DFT results

Cs5SbO5 (Pna21) by r2SCAN meta-GGA -> magnetic moment 0.0 μ_B/atom